Calculated properties

Q: What does transition-state theory on r2SCAN+rVV10 give for the reaction [CHO2]* + HfCl4 → Cl* + [CHO2]HfCl3* at a full inhibitor layer of HCOOH (bound by HCOOH → CHO2* + ½ H2; 7.6 per nm²), less one molecule per cell, on bare Ru(0001) surface (1.57 nm² supercell, gas pressure 10 Pa) (remark: not checked against measurements; with estimated vibrations)?
A: The Arrhenius parameter Ea for the rate constant from the adsorbed state at 250 °C is 0.36 eV, the log10 of the prefactor of the reaction from the adsorbed state in s⁻¹ at 250 °C is 13.1, the log10(k/s⁻¹) from the adsorbed state at 250 °C is 9.6, the log10 of the back-reaction rate constant in s⁻¹ at 250 °C is 12.4 and the log10 of the site-normalised forward rate (s⁻¹) at 250 °C, reverse step neglected is 4.1.

Task: estimate the transition-state theory on HSE06-D3(BJ)//r2SCAN+rVV10 result for the reaction [C6H6N]* + HfI4 → I* + [C6H6N]HfI3 at a full inhibitor layer of aniline (bound by aniline + OH* → C6H6N* + H2O; 4.2 per nm²) on amorphous HfO2 with 6.7 OH per nm² (1.19 nm² cell, gas at 10 Pa) (remark: not checked against measurements; from a constrained structure, not a true saddle; one patch of a glass that a learned potential made; with estimated vibrations).
Answer: Arrhenius parameter Ea for the rate constant from the adsorbed state at 250 °C 1.26 eV, log10(k/s⁻¹) from the adsorbed state at 250 °C -0.1, log10 of the back-reaction rate constant in s⁻¹ at 250 °C -0.5 and base-10 logarithm of the reactive sticking coefficient, 250 °C -10.8

Task: estimate the transition-state theory on optB88-vdW//r2SCAN+rVV10 result for the reaction [C7H7N]H* + Hf(NMe2)4 → [C7H7N]Hf(NMe2)3* + HNMe2 (Hf(NMe2)4 = tetrakis(dimethylamido)hafnium) at a full inhibitor layer of p-toluidine (bound by toluidine → C7H8N* + ½ H2; 2.0 per nm²) on bare W(110) surface (1.48 nm² supercell, gas pressure 10 Pa) (remark: not checked against measurements; with estimated vibrations).
Answer: Arrhenius parameter Ea for the rate constant from the adsorbed state at 250 °C 0.53 eV, log10(k/s⁻¹) from the adsorbed state at 250 °C 3.4, log10 of the back-reaction rate constant in s⁻¹ at 250 °C 7.9 and base-10 logarithm of the reactive sticking coefficient, 250 °C -6.0

Task: estimate the transition-state theory on rev-vdW-DF2//r2SCAN+rVV10 result for the reaction C4H12NSi* + H2 → C4H13NSi + H* at a full inhibitor layer of bis(dimethylamino)dimethylsilane (bound by SiMe2(NMe2)2 + H* → SiC4H12N* + C2H7N; 2.1 per nm²) on amorphous SiO₂ with 4.1 OH/nm² (1.45 nm² supercell, gas pressure 10 Pa) (remark: r2SCAN+rVV10 missed its lab check on layers' densities and losses; one patch of a glass that a learned potential made; the slab has a lower form).
Answer: Arrhenius parameter Ea for the rate constant from the adsorbed state at 250 °C 2.43 eV, log10(k/s⁻¹) from the adsorbed state at 250 °C -12.1, log10 of the back-reaction rate constant in s⁻¹ at 250 °C -1.5, Arrhenius activation energy of the gaseous product's desorption step, 250 °C 0.53 eV, log10(k_des/s⁻¹) of the gaseous product at 250 °C 11.9 and base-10 logarithm of the reactive sticking coefficient, 250 °C -25.9

Q: What does transition-state theory on r2SCAN+rVV10 give for the reaction Mo(cht)(CO)3 → Mo(cht)(CO)2* + CO (Mo(cht)(CO)3 = tricarbonyl(cycloheptatriene)molybdenum) at a full inhibitor layer of butanal (bound by butanal → C4H8O*; 0.9 per nm²) on amorphous Si₃N₄ film surface with NH₂ and NH site densities of 4.3 and 4.3 nm⁻², respectively (1.16 nm² supercell, gas pressure 10 Pa) (remark: not checked against measurements; an unconfirmed saddle; its edge-sharing tetrahedra may be unusually reactive; one patch of a glass that a learned potential made; the slab has a lower form; with estimated vibrations)?
A: The Arrhenius parameter Ea for the rate constant from the adsorbed state at 250 °C is 1.38 eV, the log10 of the prefactor of the reaction from the adsorbed state in s⁻¹ at 250 °C is 12.5, the log10(k/s⁻¹) from the adsorbed state at 250 °C is -0.7, the log10 of the back-reaction rate constant in s⁻¹ at 250 °C is 6.3 and the base-10 logarithm of the reactive sticking coefficient, 250 °C is -10.9.

Task: estimate the transition-state theory on r2SCAN+rVV10 result for the reaction O-H* + BuCHCH2 → O-(BuCHCH2·H)* (BuCHCH2 = 1-hexene) on amorphous Al₂O₃ with 7.2 OH/nm² (1.11 nm² supercell, gas pressure 10 Pa) (remark: this method missed its lab check on sticking probabilities; one patch of a glass that a learned potential made; the slab has a lower form).
Answer: Arrhenius parameter Ea for the rate constant from the adsorbed state at 250 °C 1.36 eV, log10 of the prefactor of the reaction from the adsorbed state in s⁻¹ at 250 °C 10.5, log10(k/s⁻¹) from the adsorbed state at 250 °C -2.6, log10 of the back-reaction rate constant in s⁻¹ at 250 °C -2.1 and log10 of the site-normalised forward rate (s⁻¹) at 250 °C, reverse step neglected -9.0

Q: What does transition-state theory on rev-vdW-DF2//r2SCAN+rVV10 give for the reaction RuCp2 → C10H9Ru* + H* (by C-H scission; RuCp2 = bis(cyclopentadienyl)ruthenium) at a full inhibitor layer of pyridine (bound by pyridine → C5H4N* + ½ H2; 4.7 per nm²), less one molecule per cell, on bare Cu(111) (1.48 nm² cell, gas at 10 Pa) (remark: not checked against measurements; with estimated vibrations)?
A: The Arrhenius parameter Ea for the rate constant from the adsorbed state at 250 °C is 1.84 eV, the log10(k/s⁻¹) from the adsorbed state at 250 °C is -5.0, the log10 of the back-reaction rate constant in s⁻¹ at 250 °C is 6.5 and the base-10 logarithm of the reactive sticking coefficient, 250 °C is -17.3.

Q: What does transition-state theory on HSE06-D3(BJ)//r2SCAN+rVV10 give for the reaction O-H* + SiMe3(NMe2) → O-SiMe3* + HNMe2 (SiMe3(NMe2) = (dimethylamino)trimethylsilane) on amorphous TiO2 with 4.1 OH per nm² (1.46 nm² cell, gas at 10 Pa) (remark: r2SCAN+rVV10 missed its lab check on sticking probabilities; one patch of a glass that a learned potential made)?
A: The Arrhenius parameter Ea for the rate constant from the adsorbed state at 250 °C is 0.41 eV, the log10(k/s⁻¹) from the adsorbed state at 250 °C is 8.8, the log10 of the back-reaction rate constant in s⁻¹ at 250 °C is 2.3 and the base-10 logarithm of the reactive sticking coefficient, 250 °C is -0.1.

Q: What does transition-state theory on optB88-vdW//r2SCAN+rVV10 give for the reaction Ru(chd)(CO)3 → C9H7O3Ru* + H* (by C-H scission, on the surface's metal atoms; Ru(chd)(CO)3 = tricarbonyl(1,3-cyclohexadiene)ruthenium) at a full inhibitor layer of butanal (bound by butanal → C4H7O* + ½ H2; 5.6 per nm²), less one molecule per cell, on pristine (100) surface of TiN (1.78 nm² supercell, gas pressure 10 Pa) (remark: not checked against measurements; its electronic state is in doubt; with estimated vibrations)?
A: The Arrhenius parameter Ea for the rate constant from the adsorbed state at 250 °C is 2.04 eV, the log10(k/s⁻¹) from the adsorbed state at 250 °C is -7.3 and the base-10 logarithm of the reactive sticking coefficient, 250 °C is -19.1.